compound; space group; functional; result
barium nickel oxide Ba₂NiO₄; I4/mmm; r²SCAN+U; "ε_2^inter(3 eV) 2.6; ε_2^inter(5 eV) 0.65"
LaMgMnGe2; I-4m2; r2SCAN meta-GGA; "site-projected magnetic moment of La -0.07 μB; site-projected magnetic moment of Mg -0.03 μB; site-projected magnetic moment of Mn 3.86 μB; site-projected magnetic moment of Ge -0.06 μB"
Ag-Ga-Sn compound Ag₂Ga₂Sn; C2/m; r2SCAN meta-GGA; "average QTAIM charge of Ag -0.20 e; average QTAIM charge of Ga 0.12 e; average QTAIM charge of Sn 0.18 e"
Cu₂FeSiS₄; I4̄2m; r²SCAN shifted to the HSE06 gap; "refractive index for 589 nm light polarised normal to the c axis 2.70; n (E ∥ c, λ = 589 nm) 2.79"
Cu₂HgSiS₄; Pmn2₁; r2SCAN meta-GGA; "C11 121 GPa; C12 61.1 GPa; C13 53.4 GPa; C22 115 GPa; C23 49.4 GPa; C33 154 GPa"
Sc-Cu-Al compound Sc₂CuAl; P4/mmm; r2SCAN meta-GGA; "unscreened Drude plasma energy 4.10 eV; lowest plasmon energy 13.80 eV; −ε_1/ε_2 at 633 nm 0.05; α_s (opaque sample) 46 %; VLT (10 nm film) 27 %; energy width ΔE of the hyperbolic window 0.00 eV"
yttrium silver silicide YAgSi; P6̄2m; r2SCAN meta-GGA; "Y-4d N(E_F) per eV per Y atom 0.24; Ag-4d N(E_F) per eV per Ag atom 0.021; Si-3p N(E_F) per eV per Si atom 0.10"
strontium palladium copper boride SrPd₃CuB; P6/mmm; r2SCAN meta-GGA; bulk resistivity times mean free path along the axis where the product is largest 45.8 ×10⁻¹⁶ Ω m²
Ta-Nb-V-Rh compound TaNbVRh; P4mm; r2SCAN meta-GGA; "plasma frequency 4.39 eV; Fermi-surface rms average of v_F 4.12 ×10⁵ m/s; ρ·λ 11.3 ×10⁻¹⁶ Ω m²; ħω_p,min 3.56 eV; maximum plasma energy ħω_p 4.75 eV; ρλ along the most favorable axis 9.70 ×10⁻¹⁶ Ω m²"
silver technetium fluoride Ag₂TcF₆; P4₂/mnm; r2SCAN meta-GGA; "number of electrons in occupied 4d states per Ag atom 9.9; VBM-referenced center of mass of the occupied Ag 4d partial DOS -1.04 eV; number of electrons in occupied 4d states per Tc atom 4.5; VBM-referenced center of mass of the occupied Tc 4d partial DOS -3.50 eV; number of electrons in occupied 2p states per F atom 5.6; VBM-referenced center of mass of the occupied F 2p partial DOS -4.61 eV"
CsFeUN3; P21/m; r²SCAN shifted to the HSE06 gap; "principal refractive index at 589 nm (axis inclined 52° to c) 2.15; refractive index for 589 nm light polarised at an angle of 33° to the a-axis 2.19; refractive index at 589 nm for light polarized at 13° to b 2.62"
lithium hexafluorophosphate (LiPF₆); R3̄; r2SCAN meta-GGA; "C11 45.0 GPa; C12 -0.5 GPa; C13 18.0 GPa; C33 71.5 GPa; C44 26.7 GPa; C14 -6.2 GPa"